Q: What does r2SCAN give for ScAu (Cmcm)?
A: The absolute value of eQV_zz/h at the gold nucleus is 348 MHz and the highest pure quadrupole resonance frequency of gold is 174 MHz.

Q: What does r²SCAN + SOC give for Hf2Co2Ir (P4/mbm)?
A: The orbital magnetic moment of cobalt with spins along c is 0.052 μB.

As measured, Sr2FeO3 (phase not stated) has a Néel temperature of 179 K.
Task: estimate the r2SCAN result for Sr2FeO3 (Immm).
Answer: antiferromagnetic transition temperature 147 K, mean-field critical temperature 423 K, Weiss temperature θ_W -371 K, magnon bandwidth W 58 meV and max. magnon speed 30 km s⁻¹

Task: estimate the r²SCAN + SOC result for Hf2ZrFe (Cmcm).
Answer: magnetic anisotropy energy density 0.51 MJ/m³ and E_MCA 0.25 meV per magnetic atom

Q: What does r²SCAN+rVV10 with HSE06 band edges give for P4/nmm Bi2OS2(001) on P4/nmm SrTiN2(001)?
A: The valence band offset of the film with respect to the substrate is -0.45 eV and the conduction band offset of the film with respect to the substrate is -1.70 eV.

Task: estimate the r²SCAN+rVV10 shifted to the HSE06 gap result for TlCaPS4 (P21/m).
Answer: theoretical absorption onset relative to the band gap 0.59 eV and η_max of an ideal 0.5 μm thick solar cell (direct transitions only) 1.2 %

Q: What does HSE06 give for CaNiN (P42/mmc)?
A: The theoretical energy gap is 0.69 eV.

Q: What does r²SCAN + SOC give for FeRuRh2 (P4/mmm)?
A: The magnetic anisotropy energy density is -2.13 MJ/m³ and the E_MCA is -0.71 meV per magnetic atom.